Calculated properties

6R-PbI₂ (carriers: holes) was studied in a model fitted to full electron-phonon transport (PBEsol, on bands fitted to HSE06's, with spin-orbit coupling), where its highest direction-averaged hole power factor (PF), modeled by a fit to full matrix elements equals 2.2 μW/(cm K²). LuHSe (space group P6₃/mmc, #194) (carriers: holes) was studied in a model fitted to full electron-phonon transport (PBEsol, on bands fitted to HSE06's), where its highest direction-averaged hole power factor (PF), modeled by a fit to full matrix elements equals 8.2 μW/(cm K²).